| crystal | symmetry | system | method | remark | result |
|---|---|---|---|---|---|
| Al2Ir3Mo | P4/mmm | - | PBEsol | - | DOS near E_F (about ±0.2 eV) 0.309 states/eV per atom; G_H 155.9 GPa; Hill Young's modulus E_H 393.7 GPa; second-order elastic constant C11 520.1 GPa; second-order elastic constant C12 127.4 GPa; second-order elastic constant C13 205.6 GPa |
| Mo3V3Sb2 (10-10) surface | R32 | 10.1 Å thick film | v2-sregTM | - | WF 4.2 eV |
| MgCaSrPAs | Cmc21 | Si_P defect, 1 in every 6 substituted | HSE06 | - | a-axis lattice constant 4.346 angstrom; b 16.75 angstrom; cell parameter along the c axis 7.200 angstrom; average nearest-neighbor distance at the 6-coordinate dopant site 2.954 angstrom; relative change in volume per atom 0.746 % |
| pyrite-type PbO2 | Pa-3 | Sb substituting for Pb, 1 in 8 | SevenNet-l3i5 (machine-learned potential) | - | energy of substitution -2.5 eV |
| SC16 GaAs | Pa-3 | Ge_As defect, 1 in every 16 substituted | LDA | doubtful: it includes the strain energy of another functional's geometry | energy of substitution 0.7 eV |
| Sn2CdBeAs4 | C2 | - | PET-OMAD-S (machine-learned potential) | - | volume per atom 25 Å³ per atom |
| Tl5Nb2S4Cl9 | Immm | Sn_Tl defect (6-fold site), 1 in every 10 substituted | optB88-vdW | - | energy of substitution 1.5 eV |
| Ni8Mo | I4/mmm | H_i⁰ defect, supercell size: 27 atoms, chemical potential limit: Mo-rich | LDA | doubtful: it includes the strain energy of another functional's geometry | formation enthalpy -0.5 eV |
| BiNiAsO5 | P-1 | V_Bi⁰ defect, relative to the pure elements, supercell of 32 atoms | TM | doubtful: it includes the strain energy of another functional's geometry | formation enthalpy 5.0 eV |
| Mg2SiTe4 | I-42m | Sb_Te defect, 1 in every 20 substituted | WC | doubtful: it includes the strain energy of another functional's geometry | energy of substitution 1.6 eV |
| Y3Rh2Au3 | - | (10-10) film, about 12 Å thick (on the ordered crystal's own axes), with Pd for the outermost Rh | LDA | - | WF 3.7 eV |
| Al5TaTi4 (110) surface | P4/mmm | 5.9 Å thick film | EAM (force field) | - | surface energy 1.2 J/m² |
| GaIn4As4Sb | Cm | - | MACE-MPA-0+D3(BJ) (machine-learned potential) | - | compression modulus 54 GPa |
| V8Sn | I4/mmm | - | PET-OMAD-S (machine-learned potential) | - | G_H 46.22 GPa; Hill Young's modulus E_H 126.4 GPa; second-order elastic constant C11 217.5 GPa; second-order elastic constant C12 131.0 GPa; second-order elastic constant C13 120.3 GPa; second-order elastic constant C33 250.4 GPa |
| GaInIr2 (110) surface | P4/mmm | 6.3 Å thick film | r2SCAN | - | DOS near E_F (about ±0.2 eV) 0.711 states/eV per atom |
| hexagonal La2O2S | - | As_S defect, doped with 16.7% arsenic and biaxially strained by +3% in the (0001) plane | PBEsol | - | net spin magnetic moment per cell 1 Bohr magnetons; largest on-site spin moment 0.306 Bohr magnetons |
| YLi3As2 | - | slab cut parallel to the (10-10) plane, around 11 Å in thickness, indices relative to the ordered structure's axes | r2SCAN | - | calculated E_g 0.4 eV |
| HfAsO4F | C2/m | - | TM | - | calculated max. energy gap near E_F 4.959 eV; calculated electronic gap between occupied and empty levels 4.959 eV |
| AlGa2ScN4 | Ama2 | - | r2SCAN | - | electron band mass 0.46 m_e |
| Zn5Ag4Pd | P4/mmm | - | HSE12s | - | DOS near E_F (about ±0.2 eV) 0.237 states/eV per atom |
| Ti2Sn | I4/mmm | - | r²SCAN+SOC | - | DOS near E_F (about ±0.2 eV) 1.070 states/eV per atom; average band velocity magnitude at E_F 1.849 10⁵ m/s |
| Zn2CdMgSe4 | P3m1 | Mg_Cd⁰ defect, relative to the pure elements, supercell of 32 atoms | LDA | doubtful: it includes the strain energy of another functional's geometry | formation enthalpy -1.3 eV |
| Co4P4TeSe3 | Pc | - | SevenNet-0 (machine-learned potential) | - | E_form -0.4 eV atom⁻¹ |
| HgBe2CdTe4 | I-4 | - | PBEsol | - | compression modulus 50 GPa |